Simulation summary

| Formula | Case | Method | Remark | d_H-S (new bond, product state) [Å] |
|---|---|---|---|---|
| clean (010) surface of orthorhombic NiSi (Pnma, b < a and b < c) | reaction C4H9S* → C4H8 + SH* at a full inhibitor layer of butanethiol (bound by BuSH → C4H9S* + H*; 4.4 per nm²), 1.13 nm² supercell | r²SCAN+rVV10 | the slab has a lower form | 1.38 |